First-principles data

At the PBEsol+SOC level, the Li-Ag-Sn compound Li₂AgSn₂ (I4₁/amd, no. 141) shows a temperature coefficient of resistance (TCR) at 300 K of 0.36 % per K, a ρ(77 K) of 3.0 μΩ-cm, a lowest 8 nm nanowire resistivity among the three axes at 300 K of 39 μΩ-cm, a current-weighted electron mean free path at 300 K of 14 nm, a Drude relaxation time at 300 K of 15 fs and an electronic thermal conductivity κ_e at 300 K estimated using the Wiedemann-Franz law of 43 W/m·K.
According to r2SCAN, the Sc-Mg-Rh-Al compound ScMgRh₄Al₂ (P4/mmm, no. 123) has a temperature coefficient of resistance (TCR) at 300 K of 0.38 % per K, a ρ(77 K) of 0.58 μΩ-cm, a lowest 8 nm nanowire resistivity among the three axes at 300 K of 17 μΩ-cm, a current-weighted electron mean free path at 300 K of 47 nm, a Drude relaxation time at 300 K of 57 fs and an electronic thermal conductivity κ_e at 300 K estimated using the Wiedemann-Franz law of 160 W/m·K.
According to r2SCAN, the Ti-Nb-Ir compound TiNb₅Ir₂ (P4̄m2, no. 115) has a temperature coefficient of resistance (TCR) at 300 K of 0.37 % per K, a ρ(77 K) of 3.0 μΩ-cm, a lowest 8 nm nanowire resistivity among the three axes at 300 K of 31 μΩ-cm, a current-weighted electron mean free path at 300 K of 6.5 nm, a Drude relaxation time at 300 K of 12 fs and an electronic thermal conductivity κ_e at 300 K estimated using the Wiedemann-Franz law of 32 W/m·K.
At the r2SCAN level, zirconium cobalt silicide (ZrCo₂Si₂) (I4/mmm, no. 139) shows a temperature coefficient of resistance (TCR) at 300 K of 0.40 % per K, a ρ(77 K) of 1.4 μΩ-cm, a lowest 8 nm nanowire resistivity among the three axes at 300 K of 16 μΩ-cm, a current-weighted electron mean free path at 300 K of 11 nm, a Drude relaxation time at 300 K of 20 fs and an electronic thermal conductivity κ_e at 300 K estimated using the Wiedemann-Franz law of 60 W/m·K.
At the r2SCAN level, Sc3Se4 (C2/m) shows a temperature coefficient of resistance (TCR) at 300 K of 0.37 % per K, a ρ(77 K) of 5.1 μΩ-cm, a lowest 8 nm nanowire resistivity among the three axes at 300 K of 55 μΩ-cm, a current-weighted electron mean free path at 300 K of 7.5 nm, a Drude relaxation time at 300 K of 14 fs and an electronic thermal conductivity κ_e at 300 K estimated using the Wiedemann-Franz law of 20 W/m·K.
At the r2SCAN level, ordered TiGe₀.₂₅Si₁.₇₅ (I2₁2₁2₁, no. 24) shows a temperature coefficient of resistance (TCR) at 300 K of 0.42 % per K, a ρ(77 K) of 1.0 μΩ-cm, a lowest 8 nm nanowire resistivity among the three axes at 300 K of 26 μΩ-cm, a current-weighted electron mean free path at 300 K of 11 nm, a Drude relaxation time at 300 K of 15 fs and an electronic thermal conductivity κ_e at 300 K estimated using the Wiedemann-Franz law of 52 W/m·K.
At the r2SCAN level, iridium germanide (IrGe) (Pnma, no. 62) shows a temperature coefficient of resistance (TCR) at 300 K of 0.35 % per K, a ρ(77 K) of 6.9 μΩ-cm, a lowest 8 nm nanowire resistivity among the three axes at 300 K of 27 μΩ-cm, a current-weighted electron mean free path at 300 K of 3.6 nm, a Drude relaxation time at 300 K of 5.5 fs and an electronic thermal conductivity κ_e at 300 K estimated using the Wiedemann-Franz law of 21 W/m·K.
At the r2SCAN level, InSb₂Te₄ (R3̄m, no. 166) shows a temperature coefficient of resistance (TCR) at 300 K of 0.34 % per K, a ρ(77 K) of 62 μΩ-cm, a lowest 8 nm nanowire resistivity among the three axes at 300 K of 260 μΩ-cm, a current-weighted electron mean free path at 300 K of 1.4 nm, a Drude relaxation time at 300 K of 2.9 fs and an electronic thermal conductivity κ_e at 300 K estimated using the Wiedemann-Franz law of 2.8 W/m·K.
At the r2SCAN level, TiGeSi (Cmcm) shows a temperature coefficient of resistance (TCR) at 300 K of 0.41 % per K, a ρ(77 K) of 1.7 μΩ-cm, a lowest 8 nm nanowire resistivity among the three axes at 300 K of 35 μΩ-cm, a current-weighted electron mean free path at 300 K of 13 nm, a Drude relaxation time at 300 K of 26 fs and an electronic thermal conductivity κ_e at 300 K estimated using the Wiedemann-Franz law of 36 W/m·K.
At the PBEsol+SOC level, LaMgPt4 (F-43m) shows a temperature coefficient of resistance (TCR) at 300 K of 0.34 % per K, a ρ(77 K) of 10 μΩ-cm, a lowest 8 nm nanowire resistivity among the three axes at 300 K of 69 μΩ-cm, a current-weighted electron mean free path at 300 K of 3.5 nm, a Drude relaxation time at 300 K of 7.4 fs and an electronic thermal conductivity κ_e at 300 K estimated using the Wiedemann-Franz law of 15 W/m·K.
According to r2SCAN, thulium cobalt silicide (TmCoSi₂) (Cmcm, no. 63) has a temperature coefficient of resistance (TCR) at 300 K of 0.38 % per K, a ρ(77 K) of 2.9 μΩ-cm, a lowest 8 nm nanowire resistivity among the three axes at 300 K of 21 μΩ-cm, a current-weighted electron mean free path at 300 K of 6.1 nm, a Drude relaxation time at 300 K of 9.8 fs and an electronic thermal conductivity κ_e at 300 K estimated using the Wiedemann-Franz law of 35 W/m·K.
At the PBEsol+SOC level, rock-salt thorium monoselenide shows a temperature coefficient of resistance (TCR) at 300 K of 0.34 % per K, a ρ(77 K) of 3.1 μΩ-cm, a lowest 8 nm nanowire resistivity among the three axes at 300 K of 24 μΩ-cm, a current-weighted electron mean free path at 300 K of 8.1 nm, a Drude relaxation time at 300 K of 12 fs and an electronic thermal conductivity κ_e at 300 K estimated using the Wiedemann-Franz law of 52 W/m·K.